Simulation summary

| compound | space group | case | method | remark | result | lab value |
|---|---|---|---|---|---|---|
| Nb3WC2N2 | P3m1 | - | SCAN | - | DOS within ~0.2 eV of E_F 0.216 states/eV per atom | - |
| V2CoNiSi2 | P-4m2 | - | MACE-MPA-0 (machine-learned potential) | without LO-TO splitting | highest Γ-point phonon frequency 356 cm-1 | - |
| PdSe | P6₃/mmc, hexagonal | - | MACE-MPA-0 (machine-learned potential) | - | C44 5.94 GPa; Poisson's ratio (Voigt–Reuss–Hill average) 0.468; longitudinal sound velocity v_l (polycrystalline) 3.903 km s⁻¹; transverse acoustic velocity v_T in polycrystalline form 0.958 km s⁻¹; θ_D from elastic constants 121.7 K | - |
| Co2RhNi2Al5 | Amm2 | -1% biaxial strain in the (010) plane | r2SCAN | - | average volume per atom 12 A^3/atom | - |
| Ti₃ZrBi₂P₂ | P3̄m1, trigonal | ordering with P3m1 symmetry, 4% of pairs unlike | r2SCAN | doubtful: a label or description may not fit the structure that was computed | lattice parameter a 3.724 angstrom; c-axis lattice parameter 26.11 angstrom | - |
| InAl₃As₄ | Fmm2, orthorhombic | - | LDA | - | theoretical band gap 1.3 eV | - |
| hexagonal BaTiSe₃ | - | +1% [0001] uniaxial strain | PBEsol | doubtful | DOS within ~0.2 eV of E_F 0.350 states/eV per atom | - |
| Sc2GaF9 | P-3m1 | - | r2SCAN | doubtful | m_h* (harmonic average over directions) 3.199 m_e | - |
| Mg₂ScBiO₆ | R3, rhombohedral | - | r2SCAN | - | lattice parameter a 5.296 angstrom; c-axis lattice parameter 14.25 angstrom; density 5.737 g/cm^3; average nearest-neighbor distance 2.050 angstrom | - |
| Ta₃NbW₂Ru₂ | Pmm2, orthorhombic | - | HSE12s | - | DOS within ~0.2 eV of E_F 0.259 states/eV per atom | - |
| Cs4Sn2Cl4IBr3 | Amm2 | - | MGGAC | doubtful: the k-mesh, or the interpolation on it, may be too coarse | photon energy at which the absorption coefficient reaches 10 μm⁻¹ 2.197 eV; reflectance R at λ = 589 nm 16.82 %; 589 nm refractive index 2.352; extinction coefficient at 589 nm 0.271 | - |
| TaVSi6C8 | Pm | -3% uniaxial strain along [100] | r2SCAN | - | magnetic moment per atom 0.1 μ_B/atom | - |
| InGa₃Sb₂As₂ | P3m1, trigonal | +2.4% [11̄00] uniaxial strain | HSE06 | - | theoretical band gap 0.0 eV | - |
| BiSbO₂Se | Cmmm, orthorhombic | - | r2SCAN | - | average volume per atom 18 A^3/atom | - |
| beta-Ca₃N₂ | - | - | r2SCANh | - | theoretical band gap 1.8 eV | Ca3N2 (α, anti-bixbyite, Ia-3): band gap = 1.55 eV |
| SnGaF₅ | Immm, orthorhombic | - | PBEsol | - | enthalpy of formation -2.4 eV atom⁻¹ | - |